Simulation summary

1. tetragonal CdZnSe₂ [P4̄m2, #115]: vdW-DF2 ΔH_mix relative to ZnSe (F4̄3m) and CdSe (F4̄3m) 11.34 meV atom⁻¹